Calculated properties

Q: What does PBEsol, with HSE06's band energies give for Sr₂GeSe₂S₂ (space group No. 40)?
A: The absolute value of the Seebeck coefficient S at p = 10¹⁸ cm⁻³ (p-type, same model) is 550 uV/K, the valence-band DOS mass m*_DOS based on HSE06 band energies is 1.52 m0, the electron weighted mobility μw (mobility × DOS mass^(3/2)) is 14 cm2/V·s, the product of the hole mobility and the 3/2 power of the relative DOS effective mass is 16 cm2/V·s and the ambipolar carrier mobility is 14.3 cm2/V·s.